| compound | space group | system | theory | remark | result |
|---|---|---|---|---|---|
| bare β-Ga2O3(010) | - | ordered monolayer of the amine C8H19N (R-NH2 → RNH2*, R = octyl), packing density 4.37 molecules/nm², 3 per supercell | optB88-vdW on rev-vdW-DF2 geometries | not checked against measurements; the uncoated surface has a lower, rebuilt form; includes a rearrangement of the surface | reaction energy per molecule (from the uncoated surface and the gas, negative if favourable) -2.50 eV |
| O vacancy plus N close to the interface between orthorhombic-phase Hf0.5Zr0.5O2(100) and amorphous Al2O3 | - | distance from interface 1 into the amorphous Al2O3: 0.7 Å | hybrid DFT (HSE06) | one site in one model; a metastable level; the passivant doesn't stay bonded at the defect; this method missed its lab check | transition level above valence band of orthorhombic Hf0.5Zr0.5O2 (+4/+3) 1.59 eV |
| Si-N cleavage reaction in silicon nitride wet etching by aqueous HF2⁻ (model cluster Si(NH2)2(OH)-NHSiH3) | - | no additional explicit waters, 1 M etchant, associative pathway | B3LYP-D4/C-PCM | this method missed its lab check; probably overstates the barrier, as another protonated group would leave first; with so few waters the barrier may be far off; ωB97M-V's Si-N barriers are far below those from measured etch rates | Gibbs energy rise at 25 °C (between the two points that set ωB97M-V's barrier) 76.9 kJ/mol |
| GaN (10-10) surface, otherwise clean | - | reaction H2O(g) + CH3* → OH* + CH4(g) (exchange with a surface group; the molecule's H atom bonds to the surface group's C atom, and the rest of the molecule stays on the surface) at a surface Ga atom, adjacent N-H group, surface supercell of 1.32 nm² | r2SCAN+rVV10 | - | zero-point correction to the reaction energy (from the separated reactants to the separated products) 0.03 eV |
| m-ZrO2 | - | Hf dopant on a Zr site next to a Cl dopant on an O site (Hf_Zr–Cl_O), 0 charge state, spin-1/2, at the O site with 3 Zr neighbors at an average distance of 2.09 Å, near-C1 symmetry | DD-PBE0 on HSE06 geometries | - | net spin on all the Cl atoms 0.01 electrons; net spin on all the Hf atoms 0.00 electrons; net spin on all the O atoms 0.28 electrons; net spin on all the Zr atoms 0.70 electrons |
| Cu(111) surface, bare before 9.1 Cl per nm² were added | - | one impact of a neutral 15 eV Ar atom, 0° off-normal, 0 K slab, initial line of flight 0.84 Å from Cl (1.6 Å above z = 0) and 0.17 Å from Cu (0.4 Å below), depth z positive into the slab from the outermost host atom | r2SCAN molecular dynamics | the total energy wasn't well conserved; one trajectory, not a mean | kinetic energy of the slab (at 297.5 fs) 4.19 eV; kinetic energy of the slab (at 538.6 fs) 3.15 eV |
| amorphous In-Ga-Zn oxide (In:Ga:Zn = 3:2:1) | - | Ga atom (bonded to 5 O; 3.26 Å from the defect) at an O vacancy with one H 6.8 Å away (charge +1; as H on metal; the missing O was bonded to 2 In, 1 Ga and 1 Zn; the metals nearest to the vacant site are Zn at 1.9 Å, In at 1.9 Å, Ga at 2.3 Å, In at 2.5 Å and In at 3.4 Å) | DFT (r2SCAN) | not checked against measurements; a learned potential made the glass; includes a lasting rearrangement of the glass; without the cell's charged background, about 0.2 eV higher per unit of positive charge; with the core hole its sign may differ | initial-state Ga 1s binding-energy shift (relative to its element's mean in the defect-free film) 0.60 eV; initial-state Ga 1s binding-energy shift (relative to the same atom without the defect) 0.33 eV |
| N on O's site near the interface of amorphous HfO2 on amorphous InGa3Zn2O8 | - | 2.3 Å into the amorphous InGa3Zn2O8 from interface 1, at a site bonded to 2 Ga + 1 In, Fermi level at the VBM of amorphous InGa3Zn2O8, against N2 molecules and O2 molecules | hybrid DFT (HSE06) | one site in one model; includes a wider rearrangement of the stack; not converged with the cell's size; its depth differs with its charge; not checked against measurements | formation energy (charge +5) -5.95 eV; formation energy (charge +4) -4.95 eV |
| ferroelectric o-phase (Pca21) Hf0.5Zr0.5O2 (001) layer between two grounded O-terminated IrO2 (100) contacts | - | 8 cation planes thick, ordered alloy, rutile IrO2 strained to fit the film, abrupt single-domain model, polarization counted from cubic fluorite, with 1/2 O added and 1/2 H added for each outermost cation at its top interface | RPBE on r2SCAN+rVV10 geometries | not checked against measurements; sensitive to spin; such voltages were far off in lab checks, mostly with the wrong sign | built-in voltage (top electron barrier minus bottom, at zero displacement field) 1.43 V |
| amorphous mixed oxide of indium, gallium and zinc in the atomic proportions 1:1:2 | - | O atom (bonded to 1 In and 3 Zn; 3.12 Å from the defect) at an O vacancy holding two H (charge +2; as one H on metal and a hydroxyl; the missing O was bonded to 2 In and 2 Zn; nearest metals Zn at 1.9 Å, In at 2.2 Å, In at 2.5 Å, Zn at 2.6 Å and Ga at 3.3 Å) | LAK on r2SCAN geometries | such values missed their lab check; a learned potential made the glass | quadrupole coupling C_Q of ¹⁷O -1.16 MHz |
| CF3C(O)O adsorbed on Ir(111) precovered with 7.8 F per nm² | - | 1.03 nm² cell | r2SCAN+rVV10//rev-vdW-DF2 | the same calculation in rev-vdW-DF2 missed its lab check on clean surfaces | formation energy (against H2O(g), CH4(g), HF(g) and H2(g)) 3.59 eV; change in adsorption energy from the clean surface (positive if weaker) -0.25 eV |
| gaseous SiH2(NMe2) | - | name: (dimethylamido)dihydridosilicon | G0W0@ωB97X-D3(BJ)//ωB97X-D3(BJ) | not checked against measurements | binding energy of occupied level 7 (counted from the highest, with levels of like energy grouped) 13.6 eV; binding energy of occupied level 8 (counted from the highest, with levels of like energy grouped) 14.3 eV; binding energy of occupied level 9 (counted from the highest, with levels of like energy grouped) 15.2 eV; binding energy of occupied level 10 (counted from the highest, with levels of like energy grouped) 15.7 eV; binding energy of occupied level 11 (counted from the highest, with levels of like energy grouped) 15.9 eV; binding energy of occupied level 12 (counted from the highest, with levels of like energy grouped) 17.7 eV |
| Si | Fd-3m | interstitial Na at the Lomer edge dislocation, Burgers vector 1/2⟨110⟩, line along ⟨110⟩, glide plane (001), core structure: 5/7 ring, one defect per 15.4 Å of line | DFT (r2SCAN) | this method missed its lab check; the crystal between the cell's cores is strongly sheared | binding energy to the dislocation (positive if they attract, Fermi level 0.21 eV above the valence band) 1.67 eV; binding energy to the dislocation (positive if they attract, Fermi level 0.54 eV above the valence band) 1.67 eV |
| cubic Y2O3 | Ia-3, No. 206 | N dopant on an O site next to a Ca dopant on an Y site (N_O–Ca_Y), most favourable atomic arrangement for each defect charge | hybrid DFT (HSE06) | the supercell may bias an open shell's anisotropy; not checked against measurements | change in formation energy at a hydrostatic volume change of -1.5% (charge +1, Fermi level at the valence band top) 60 meV; change in formation energy at a hydrostatic volume change of +1.5% (charge +1, Fermi level at the valence band top) -66 meV; change in formation energy at -2% biaxial strain in the (001) plane in the most favourable orientation (charge +1, Fermi level at the valence band top) -157 meV; change in formation energy at +2% biaxial strain in the (001) plane in the most favourable orientation (charge +1, Fermi level at the valence band top) -179 meV; change in formation energy at -1% strain under uniaxial stress along [110] in the most favourable orientation (charge +1, Fermi level at the valence band top) -67 meV; change in formation energy at +1% strain under uniaxial stress along [110] in the most favourable orientation (charge +1, Fermi level at the valence band top) -47 meV |
| Si2H6 adsorbed on Co/Si-terminated CoSi(100) precovered with 13.7 Si per nm² | - | 1.17 nm² cell | r2SCAN+rVV10//rev-vdW-DF2 | the same calculation in rev-vdW-DF2 missed its lab check on clean surfaces; an adsorbed state may be short-lived; it may split as it lands; the slab's lower magnetic state isn't used; it binds differently on the clean surface | change in adsorption energy from the clean surface (positive if weaker) 2.27 eV |
| bismuth-doped Si3Ge (P-4m2) containing 1.9×10²⁰ cm⁻³ of substitutional Bi_Ge (1.56% of that sublattice) | - | atomically ordered alloy, neutral dopants on a regular lattice, r2SCAN cell of the dopant-free crystal, SOC off | TASK on r2SCAN geometries | not checked against measurements | number of free electrons per dopant 1 |
| InP | F-43m, No. 216 | Si_P at the P core of the 30° Shockley partial dislocation, Burgers vector 1/6⟨112⟩, line along ⟨110⟩, glide plane (111), core structure: glide set, with its core atoms paired along the line, one defect per 16.7 Å of line | HSE06 on r2SCAN geometries | not checked against measurements | most stable charge state (at the core, Fermi level at mid-gap) -1 e; most stable charge state (in the bulk, Fermi level at mid-gap) -1 e; transition level above the bulk valence band (0/-1, in the bulk) 0.14 eV |
| rhombohedral YOF | R-3m, No. 166 | Ba dopant on an Y site (Ba_Y), Δμ_i = 0 for all elements, relative to the elemental phases | r2SCAN with HSE06 band edges | not checked against measurements | formation energy with Fermi level in mid gap 3.56 eV; most stable charge with Fermi level in mid gap -1 e |
| hydroxylated α-Al2O3(0001) with a bridging OH density of 15.3 nm⁻² | - | band of the O-H stretch of weakly hydrogen-bonded OH bonded to two Al (the higher in wavenumber of 2 such; one mode per cell) at the reacting site before the step O-SiMe3* + TiCl4 → O-TiCl3* + SiMe3Cl (earlier: SiMe3(NMe2) binds at O-H and loses NMe2 as HNMe2), A_cell = 1.4 nm² | r2SCAN+rVV10 | - | mean length of the stretching bonds 0.955 Å; Cartesian force constant between the bond's two atoms (along the bond) 51.3 eV/Å²; hydrogen-bond length from H to C 2.22 Å |
| reconstructed hydroxylated tetragonal SrTiO3(001) with SrO termination, μ2-OH bridging two Sr plus lattice OH, after adsorption of 0.8 HCl/nm² | - | removal of one surface atom as H2O(g), A = 1.21 nm² per surface cell | rev-vdW-DF2//r2SCAN+rVV10 | not checked against measurements; a rebuilt layer, which a real surface needn't reach; an upper bound | removal energy (at the easiest site found, with any ligands taken from the surface) 0.88 eV |
| wurtzite ZnO doped with 25% Ca on the cation sites | - | (0001) film, biaxial strain ε = +3%, one quasi-random cation arrangement in a Zn36Ca12O48 cell | DFT (r2SCAN) | the same calculation in HSE06 missed its lab check | theoretical band gap (counting any defect levels) 1.89 eV |
| a bilayer of α-In2Se3-type In2S3 (fourfold side up) on α-In2Se3-type In2S3 (fourfold side down) in AbBcA BaCcB stacking | - | under a vertical pressure of 1 GPa, sites lettered from the bottom, anions in capitals | HSE06 on r2SCAN+rVV10 geometries | not checked against measurements; a layer's own planes slip at some shifts, so it may keep its form only by symmetry | valence band maximum relative to the vacuum above (at 0.39 of the way from Γ to K) -5.871 eV; share of the valence band maximum on layer 1 from the bottom 50 %; share of the valence band maximum on layer 2 from the bottom 50 %; conduction band minimum relative to the vacuum above (at Γ) -4.048 eV; share of the conduction band minimum on layer 1 from the bottom 53 %; share of the conduction band minimum on layer 2 from the bottom 47 % |
| hydroxylated (-111) surface of monoclinic HfO2 (2.3 terminal OH/nm², 2.3 bridging OH/nm², 2.3 H2O/nm²) | - | Cl atom (no bond to the surface; accepting 3 H bonds from O) of reacted SiCl4 (split into Cl3Si (on Hf and O) and Cl (with no bond to the surface)), at a coverage of 0.76/nm² | r2SCAN on r2SCAN+rVV10 geometries | other products may be lower | Bader charge of Cl (ground state) -0.71 e; Bader charge of Cl (with the core hole, counting its charge) 0.07 e; adsorbate's gain of Bader electrons with the core hole (which overstates the charge transfer) 0.22 |
| elementary step AlHCl* → AlH* + Cl* on D0₂₃-type ZrAl3(110) with Al termination | - | - | optB88-vdW//rev-vdW-DF2 | this method puts whole depositions too far uphill | reaction energy (each species adsorbed separately) 0.01 eV |